| Formula | Space group | System | Method | Remark | ¹³⁹La Fermi contact hyperfine coupling [MHz] | Anisotropic ¹³⁹La hyperfine coupling constant b (A∥ = a + 2b) [MHz] |
|---|---|---|---|---|---|---|
| hexagonal La2O3 | P-3m1 | Y on La's site next to interstitial O, charge -1, spin 1/2, about Cs symmetry, nucleus: La with 8 O at 2.37 to 3.21 Å, 2.39 Å from the atom with the most spin, mean of 2 alike | DD-PBE0 on HSE06 geometries | this charge is never the stable one; the isotropic part lacks core polarization | -17.0 | -1.16 |